First-principles data

DFT (r2SCAN) gives an In atom (bonded to 5 O; 2.67 Å from the defect) at interstitial H (charge +1; as a hydroxyl; nearest metals Zn at 2.4 Å, In at 2.6 Å, In at 2.7 Å, In at 2.7 Å and Zn at 3.0 Å) in non-crystalline In-Zn oxide of metal composition In:Zn = 2:1 (remark: not checked against measurements; a learned potential made the glass; includes a lasting rearrangement of the glass; without the cell's charged background, about 0.2 eV higher per unit of positive charge; with the core hole its sign may differ) an In 1s binding energy shift in the initial-state approximation, relative to the In mean in the pristine film of -0.14 eV and an In 1s binding energy shift in the initial-state approximation, relative to the same atom without the defect of -0.11 eV.
DFT (r2SCAN) gives an In atom (bonded to 5 O; 3.90 Å from the defect) at an O vacancy (charge +2; the missing O was bonded to 3 In; nearest metals In at 2.2 Å, In at 2.4 Å, In at 2.7 Å, Zn at 2.9 Å and In at 3.4 Å) in non-crystalline In-Zn oxide of metal composition In:Zn = 5:1 (remark: not checked against measurements; a learned potential made the glass; without the cell's charged background, about 0.2 eV higher per unit of positive charge; with the core hole its sign may differ) an In 1s binding energy shift in the initial-state approximation, relative to the In mean in the pristine film of 0.04 eV and an In 1s binding energy shift in the initial-state approximation, relative to the same atom without the defect of 0.35 eV.
DFT (r2SCAN) predicts that an In atom (bonded to 6 O; to 5 O without the defect; 2.83 Å from the defect) at an O vacancy holding two H (charge +2; as one H on metal and a hydroxyl; the missing O was bonded to 2 Ga and 1 Zn; nearest metals Ga at 1.8 Å, Zn at 1.9 Å, Ga at 2.8 Å, Ga at 3.2 Å and In at 3.5 Å) in amorphous indium gallium zinc oxide with an atomic ratio of In:Ga:Zn = 10:1:1 (remark: not checked against measurements; a learned potential made the glass; without the cell's charged background, about 0.2 eV higher per unit of positive charge; with the core hole its sign may differ) has an In 1s binding energy shift in the initial-state approximation, relative to the In mean in the pristine film of -0.08 eV and an In 1s binding energy shift in the initial-state approximation, relative to the same atom without the defect of -0.13 eV.
DFT (r2SCAN) predicts that an In atom (bonded to 6 O; 3.71 Å from the defect) at interstitial H (charge -1; as H on metal; nearest metals In at 1.9 Å, In at 1.9 Å, Ga at 2.3 Å, In at 3.2 Å and Ga at 3.3 Å) in amorphous In-Ga oxide (In:Ga = 2:1) (remark: not checked against measurements; a learned potential made the glass; usually not the lowest form at this charge; without the cell's charged background, about 0.2 eV higher per unit of positive charge; with the core hole its sign may differ) has an In 1s binding energy shift in the initial-state approximation, relative to the In mean in the pristine film of -0.31 eV and an In 1s binding energy shift in the initial-state approximation, relative to the same atom without the defect of -0.03 eV.
DFT (r2SCAN) predicts that an In atom (bonded to 5 O; 3.74 Å from the defect) at interstitial H (charge -1; as a hydroxyl; nearest metals Zn at 2.6 Å, In at 2.9 Å, In at 2.9 Å, Ga at 3.0 Å and In at 3.1 Å) in amorphous indium gallium zinc oxide with an atomic ratio of In:Ga:Zn = 3:1:1 (remark: not checked against measurements; a learned potential made the glass; it may ionize in a larger cell; metals trap two of the electrons, and in HSE06 such forms are almost never as stable as charge +1; without the cell's charged background, about 0.2 eV higher per unit of positive charge; with the core hole its sign may differ) has an In 1s binding energy shift in the initial-state approximation, relative to the In mean in the pristine film of 0.16 eV and an In 1s binding energy shift in the initial-state approximation, relative to the same atom without the defect of -0.09 eV.
DFT (r2SCAN) gives an In atom (bonded to 6 O; 3.64 Å from the defect) at an O vacancy with one H 3.9 Å away (charge -1; as H on metal; the missing O was bonded to 1 In, 2 Ga and 1 Zn; the metals nearest to the vacant site are Zn at 1.5 Å, Ga at 1.8 Å, Ga at 2.1 Å, Zn at 2.6 Å and In at 3.6 Å) in amorphous In-Ga-Zn oxide (In:Ga:Zn = 2:3:1) (remark: not checked against measurements; a learned potential made the glass; metals trap two of the electrons, and in HSE06 such forms are almost never as stable as charge +1; without the cell's charged background, about 0.2 eV higher per unit of positive charge; with the core hole its sign may differ) an In 1s binding energy shift in the initial-state approximation, relative to the In mean in the pristine film of 0.12 eV and an In 1s binding energy shift in the initial-state approximation, relative to the same atom without the defect of -0.05 eV.
DFT (r2SCAN) gives an In atom (bonded to 6 O; 3.78 Å from the defect) at an O vacancy holding one H (charge -1; as H on metal; the missing O was bonded to 1 In, 1 Ga and 1 Zn; nearest metals In at 1.7 Å, Ga at 1.8 Å, Ga at 2.7 Å, Ga at 3.1 Å and In at 3.7 Å) in amorphous indium gallium zinc oxide with an atomic ratio of In:Ga:Zn = 3:2:1 (remark: not checked against measurements; a learned potential made the glass; metals trap two of the electrons, and in HSE06 such forms are almost never as stable as charge +1; includes a lasting rearrangement of the glass; without the cell's charged background, about 0.2 eV higher per unit of positive charge; with the core hole its sign may differ) an In 1s binding energy shift in the initial-state approximation, relative to the In mean in the pristine film of -0.05 eV and an In 1s binding energy shift in the initial-state approximation, relative to the same atom without the defect of -0.08 eV.
DFT (r2SCAN) gives an In atom (bonded to 5 O and 1 H; to 5 O without the defect; 1.94 Å from the defect) at an O vacancy holding one H (charge -1; as H on metal; the missing O was bonded to 2 Ga; nearest metals Ga at 1.4 Å, Ga at 1.7 Å, Ga at 2.6 Å, In at 2.9 Å and In at 3.5 Å) in non-crystalline In-Ga oxide of metal composition In:Ga = 1:2 (remark: not checked against measurements; a learned potential made the glass; metals trap two of the electrons, and in HSE06 such forms are almost never as stable as charge +1; without the cell's charged background, about 0.2 eV higher per unit of positive charge; with the core hole its sign may differ) an In 1s binding energy shift in the initial-state approximation, relative to the In mean in the pristine film of 0.05 eV and an In 1s binding energy shift in the initial-state approximation, relative to the same atom without the defect of -0.37 eV.
DFT (r2SCAN) predicts that an In atom (neighbours O at 2.01, 2.12, 2.12, 2.27 and 2.31 Å; nearest metal Zn at 3.01 Å; 2.61 Å from the defect) at an O vacancy (charge +2; the missing O was bonded to 3 In and 1 Ga; nearest metals Ga at 2.3 Å, In at 2.6 Å, In at 2.6 Å, In at 2.6 Å and Zn at 2.7 Å) in amorphous In-Ga-Zn oxide (In:Ga:Zn = 4:1:1) (remark: not checked against measurements; a learned potential made the glass; without the cell's charged background, about 0.2 eV higher per unit of positive charge; with the core hole its sign may differ) has an In 1s binding energy shift in the initial-state approximation, relative to the In mean in the pristine film of 0.69 eV and an In 1s binding energy shift in the initial-state approximation, relative to the same atom without the defect of 0.39 eV.
DFT (r2SCAN) gives an In atom (bonded to 5 O; 3.31 Å from the defect) at an O vacancy holding one H (charge +1; as H on metal; the missing O was bonded to 1 In and 3 Zn; nearest metals In at 1.8 Å, Zn at 2.1 Å, Zn at 2.2 Å, Zn at 2.2 Å and In at 3.3 Å) in amorphous In-Zn oxide (In:Zn = 1:3) (remark: not checked against measurements; a learned potential made the glass; without the cell's charged background, about 0.2 eV higher per unit of positive charge; with the core hole its sign may differ) an In 1s binding energy shift in the initial-state approximation, relative to the In mean in the pristine film of 0.26 eV and an In 1s binding energy shift in the initial-state approximation, relative to the same atom without the defect of 0.11 eV.
DFT (r2SCAN) gives an In atom (bonded to 6 O; 3.63 Å from the defect) at interstitial H (charge -1; as a hydroxyl; nearest metals Ga at 2.4 Å, In at 2.5 Å, Ga at 2.7 Å, Zn at 2.7 Å and In at 2.7 Å) in amorphous In-Ga-Zn oxide (In:Ga:Zn = 2:1:1) (remark: not checked against measurements; a learned potential made the glass; metals trap two of the electrons, and in HSE06 such forms are almost never as stable as charge +1; includes a lasting rearrangement of the glass; without the cell's charged background, about 0.2 eV higher per unit of positive charge; with the core hole its sign may differ) an In 1s binding energy shift in the initial-state approximation, relative to the In mean in the pristine film of 0.20 eV and an In 1s binding energy shift in the initial-state approximation, relative to the same atom without the defect of -0.03 eV.
DFT (r2SCAN) gives an In atom (with a share of the trapped electrons; neighbours O at 2.17, 2.25, 2.26 and 2.42 Å; nearest metal Zn at 2.65 Å; 3.68 Å from the defect) at an O vacancy holding one H (charge -1; as H on metal; the missing O was bonded to 3 In and 1 Zn; nearest metals In at 2.0 Å, In at 2.1 Å, Zn at 2.4 Å, Zn at 3.2 Å and Zn at 3.2 Å) in amorphous indium gallium zinc oxide with an atomic ratio of In:Ga:Zn = 2:1:3 (remark: not checked against measurements; a learned potential made the glass; it may ionize in a larger cell; metals trap two of the electrons, and in HSE06 such forms are almost never as stable as charge +1; includes a lasting rearrangement of the glass; without the cell's charged background, about 0.2 eV higher per unit of positive charge; with the core hole its sign may differ) an In 1s binding energy shift in the initial-state approximation, relative to the In mean in the pristine film of 0.08 eV and an In 1s binding energy shift in the initial-state approximation, relative to the same atom without the defect of -0.02 eV.